{"compound": "Ir4HgGa3", "space_group": "No. 123", "method": "r2SCAN", "density [g/cm³]": 16.52, "mean distance to the nearest neighbour [Å]": 2.641, "lattice constant a [Å]": 4.209, "lattice constant c [Å]": 6.688, "mean distance from the Hg site to its 8 nearest neighbours [Å]": 2.789}
{"compound": "Hg2SeTe", "space_group": "I212121", "method": "r2SCAN", "density [g/cm³]": 7.769, "mean distance to the nearest neighbour [Å]": 2.715, "lattice constant a [Å]": 6.379, "lattice constant b [Å]": 6.400, "lattice constant c [Å]": 25.45}
{"compound": "Ru4AgPt3Al8", "space_group": "No. 139", "method": "r2SCAN", "density [g/cm³]": 9.898, "mean distance to the nearest neighbour [Å]": 2.594, "lattice constant a [Å]": 8.401, "lattice constant c [Å]": 6.243, "mean distance from the Ag site to its 8 nearest neighbours [Å]": 2.653}
{"compound": "K2PdBr3Cl", "space_group": "No. 38", "method": "HSE06", "density [g/cm³]": 3.207, "mean distance to the nearest neighbour [Å]": 2.653, "lattice constant a [Å]": 4.332, "lattice constant b [Å]": 10.25, "lattice constant c [Å]": 10.73, "mean distance from the Br site to its first shell of neighbours [Å]": 2.443}
{"compound": "RuFe3Zn4", "space_group": "No. 123", "method": "PBEsol", "density [g/cm³]": 8.884, "mean distance to the nearest neighbour [Å]": 2.526, "lattice constant a [Å]": 3.040, "lattice constant c [Å]": 10.72, "mean distance from the Zn site to its 14 nearest neighbours [Å]": 2.699}
{"compound": "PtCuAl6", "space_group": "No. 187", "method": "r2SCAN", "density [g/cm³]": 5.614, "mean distance to the nearest neighbour [Å]": 2.489, "lattice constant a [Å]": 4.338, "lattice constant c [Å]": 7.634, "mean distance from the Pt site to its 11 nearest neighbours [Å]": 2.703}
{"compound": "In4GaScSb6", "space_group": "No. 25", "method": "r2SCAN", "density [g/cm³]": 5.265, "mean distance to the nearest neighbour [Å]": 2.780, "lattice constant a [Å]": 4.586, "lattice constant b [Å]": 13.84, "lattice constant c [Å]": 6.486, "mean distance from the Sb site to its 4 nearest neighbours [Å]": 2.815}
{"compound": "beta-O", "space_group": "No. 166", "system": "+2% biaxial strain in the (0001) plane", "observed": "unstrained O2 (β, R-3m): density = 1.495 g/cm³ (crystallographic)", "method": "HSE06+D3", "density [g/cm³]": 1.351, "strain normal to the (0001) plane [%]": -0.812}